First-principles data

Formula	Space group	Case	Functional	Remark	Result
β-Si₃N₄	No. 176	Ag dopant on a Si site, site fraction 1/18	HLE16	-	net spin moment of the cell 3 μB; largest spin moment on one atom 0.646 μB
TaAu₅	No. 123	neutral Au-site vacancy (site 3 of 3), supercell of 24 atoms, under gold-rich conditions	r2SCAN+SOC	doubtful: it includes the strain energy of another functional's geometry	formation energy 1.8 eV
ordered In₁.₅Al₀.₅O₃	No. 187	-	RS-DDH	-	calculated widest gap near the Fermi level 3.457 eV; calculated gap between filled and empty levels 3.457 eV
Ru₃CoNiAl₅	No. 99	-	r2SCAN-L	-	density of states within about 0.4 eV of the Fermi level 0.571 states/eV per atom
Ca₄GaP	No. 123	-	LDA	-	formation energy -0.6 eV per atom
Ba4AgZn	P4/mmm	Cd substituting for Zn, 1 in 4	vdW-DF2	-	density of states within about 0.4 eV of the Fermi level 1.087 states/eV per atom
Fr3K2AgSb2	R-3m	Sn substituting for Sb, 1 in 8	r2SCAN	-	substitution energy 1.7 eV
Cd4HgS3Te2	Cm	(010) surface, 6.5 Å film	HISS	doubtful: it includes the strain energy of another functional's geometry	surface energy 0.3 J/m²
BaSr2Bi2	P-3m1	-	LDA	-	volume 40 Å³ per atom
HgAl₂SeTe₃	No. 1	S dopant on a Se site, site fraction 1/5	r2SCAN+rVV10	-	calculated widest gap near the Fermi level 1.546 eV; calculated gap between filled and empty levels 1.546 eV
PtPdCu₂	-	(110) slab, slab thickness of about 8 Å	PBEsol	-	density of states within about 0.2 eV of the Fermi level 1.488 states/eV per atom
Cu₁₁Ga₃	No. 6	-	r2SCAN	-	density of states within about 0.4 eV of the Fermi level 0.286 states/eV per atom
Bi2Sb2SeTe5	C2/m	Pb substituting for Bi, 1 in 6	r2SCAN+rVV10	-	substitution energy 0.1 eV
PtSbS	No. 198	neutral Sb-site vacancy, 24-atom cell, μi = μi(pure element)	PBEsol	-	formation energy 2.0 eV
Ag₄SiCO₆	No. 6	-	PBEsol	-	density of states within about 0.4 eV of the Fermi level 0.119 states/eV per atom; shear modulus (Hill average) 18.13 GPa; Young's modulus (Hill average) 50.53 GPa; highest zone-centre vibration of the computed cell 1478 cm⁻¹; Poisson's ratio (Hill average) 0.394; longitudinal speed of sound in a polycrystal 4.038 km/s
Pt₃Sn	No. 194	(0001) surface, 6.9 Å thick film	HSE12s	-	density of states within about 0.2 eV of the Fermi level 0.655 states/eV per atom
MgPtAgGa	No. 216	(1 1 0) surface, 4.5 Å thick film	MS-PBEl	-	work function 3.7 eV
MgMn2P2O8F2	P1	-	r2SCAN	-	largest spin moment on one atom 3.455 μB
La₄CoTe₂	No. 139	(1 0 0) surface, 4.8 Å thick film	r2SCAN	-	surface energy 0.6 J/m²
SrYAu₂Zn₂	No. 164	-	r2SCAN+SOC	-	volume 23 Å³ per atom
YZr₂Ni₉	No. 166	-	PBEsol	-	bulk modulus 182 GPa
Ba₂IrO₃	No. 71	(0 1 0) surface, 8.0 Å thick film	SG4	-	work function 2.1 eV
Ba₂Ga₄PSe₇	No. 3	two solute atoms far from each other	PBEsol	doubtful: the moment doesn't fit the electron count, so bands are partly filled on this k-mesh	net spin moment of the cell 1.376 μB; largest spin moment on one atom 0.288 μB
Mg2Ag2In	-	(100) film, about 8 Å thick (on the ordered crystal's own axes)	PBEsol	-	lattice constant a 3.436 Å; lattice constant b 7.521 Å; mean distance to the nearest neighbour 2.783 Å; height between the outermost atoms 6.013 Å
MnZnFe₄O₈	No. 216	neutral interstitial H atom, 28-atom supercell	PBEsol	-	largest shift of a host atom 0.369 Å
InAsS	P21/m	Ge substituting for In, 1 in 8	MS-PBEl	-	calculated gap between filled and empty levels 0.000 eV
Sn₄PtS₈Se₂	No. 156	Sb dopant on a Sn site (site 2 of 4), x_Sb = 8.33%	LDA	doubtful	net spin moment of the cell 0.011 μB; largest spin moment on one atom 0.002 μB
HgAl₂Se₂	No. 12	-	LDA	-	volume 25 Å³ per atom
Ni6BSi2	P31m	-	r2SCAN	-	density of states within about 0.4 eV of the Fermi level 0.460 states/eV per atom
Cs₂AgCl	No. 63	-	AM05	doubtful: it includes the strain energy of another functional's geometry	formation energy -1.1 eV per atom
CrCoGe	P63/mmc	Si substituting for Ge, 1 in 12	HSE06	-	substitution energy -0.4 eV
UCo₂Si₂	No. 69	-	PBEsol	-	density of states within about 0.4 eV of the Fermi level 1.660 states/eV per atom; largest spin moment on one atom 1.294 μB